Computed values

With rev-vdW-DF2, we obtain for a NH2 overlayer on the Si-terminated (011) face of IrSi (b < a < c axis setting) (cell cross-section 1.57 nm^2) (remark: not checked against measurements; the surface itself rearranges; may be far too high, as forms that rebuild the surface were set aside) an E_form per adsorbate (mean, 14.6 nm⁻², reference states NH3(g), H2(g)) of -0.02 eV.
Calculations on an adlayer of Cp on Ru(0001) (1.59 nm² cell) with optB88-vdW//rev-vdW-DF2 (remark: not checked against measurements) yield an E_form per adsorbate (mean, 0.6 nm⁻², reference states CH4(g), H2(g)) of 3.67 eV, an E_form per adsorbate (mean, 1.3 nm⁻², reference states CH4(g), H2(g)) of 3.70 eV, an E_form per adsorbate (mean, 1.9 nm⁻², reference states CH4(g), H2(g)) of 3.77 eV, an E_form per adsorbate (mean, 2.5 nm⁻², reference states CH4(g), H2(g)) of 3.85 eV, an E_form per adsorbate (mean, 3.1 nm⁻², reference states CH4(g), H2(g)) of 4.15 eV and an E_form per adsorbate (mean, 4.4 nm⁻², reference states CH4(g), H2(g)) of 4.79 eV.
Calculations on NH adsorbed on Al/Ir-terminated IrAl(110) (cell cross-section 1.02 nm^2) with RPBE//rev-vdW-DF2 (remark: not checked against measurements; the surface itself rearranges) yield an E_form per adsorbate (mean, 9.8 nm⁻², reference states NH3(g), H2(g)) of 0.49 eV, an E_form per adsorbate (mean, 11.7 nm⁻², reference states NH3(g), H2(g)) of 0.68 eV, an E_form per adsorbate (mean, 12.7 nm⁻², reference states NH3(g), H2(g)) of 0.80 eV and an E_form per adsorbate (mean, 13.7 nm⁻², reference states NH3(g), H2(g)) of 0.89 eV.
Calculations on SiF-covered Ru/Si-terminated RuSi(110) in the CsCl structure (cell cross-section 0.97 nm^2) with r²SCAN+rVV10//rev-vdW-DF2 (remark: not checked against measurements; the surface itself rearranges) yield an integral formation energy per adsorbate at 9.3 nm⁻² coverage, vs. HF(g), SiH4(g) and H2(g) of -1.66 eV, an integral formation energy per adsorbate at 10.3 nm⁻² coverage, vs. HF(g), SiH4(g) and H2(g) of -1.59 eV and an integral formation energy per adsorbate at 12.3 nm⁻² coverage, vs. HF(g), SiH4(g) and H2(g) of -1.40 eV.
Calculations on an adsorbed layer of iodine atoms on the Si termination of HfSi(210) (lattice constants a > c > b) (cell cross-section 1.07 nm^2) with rev-vdW-DF2 (remark: not checked against measurements) yield an average formation energy per adsorbed species at 6.5 per square nanometre, relative to I2 in the gas phase of -1.65 eV and an average formation energy per adsorbed species at 7.5 per square nanometre, relative to I2 in the gas phase of -1.42 eV.
Calculations on the OH adlayer on the Si-terminated ZrSi2(021) surface (c < a < b) (cell cross-section 0.92 nm^2) with optB88-vdW//rev-vdW-DF2 (remark: not checked against measurements; the surface itself rearranges; may be far too high, as forms that rebuild the surface were set aside) yield an E_form per adsorbate (mean, 15.3 nm⁻², reference states H2O(g), H2(g)) of -1.21 eV and an E_form per adsorbate (mean, 19.7 nm⁻², reference states H2O(g), H2(g)) of -1.03 eV.
Calculations on an adlayer of atomic Al on Cu(111) (0.9 nm² cell) with rev-vdW-DF2 (remark: not checked against measurements; lies above a mixture of thinner and denser layers in rev-vdW-DF2) yield an average formation energy per adsorbate at a coverage of 4.4 nm⁻², relative to bulk Al of -0.08 eV, an average formation energy per adsorbate at a coverage of 6.7 nm⁻², relative to bulk Al of -0.22 eV, an average formation energy per adsorbate at a coverage of 8.9 nm⁻², relative to bulk Al of -0.25 eV and an average formation energy per adsorbate at a coverage of 11.1 nm⁻², relative to bulk Al of -0.34 eV.
With rev-vdW-DF2, we obtain for surface-bound HCOO on the (111) facet of rhodium (cell cross-section 1.01 nm^2) an integral formation energy per adsorbate at 1.0 nm⁻² coverage, vs. H2O(g), CH4(g) and H2(g) of 1.13 eV, an integral formation energy per adsorbate at 3.0 nm⁻² coverage, vs. H2O(g), CH4(g) and H2(g) of 1.09 eV, an integral formation energy per adsorbate at 5.0 nm⁻² coverage, vs. H2O(g), CH4(g) and H2(g) of 1.11 eV, an integral formation energy per adsorbate at 6.0 nm⁻² coverage, vs. H2O(g), CH4(g) and H2(g) of 1.11 eV, an integral formation energy per adsorbate at 7.0 nm⁻² coverage, vs. H2O(g), CH4(g) and H2(g) of 1.12 eV and an integral formation energy per adsorbate at 7.9 nm⁻² coverage, vs. H2O(g), CH4(g) and H2(g) of 1.16 eV.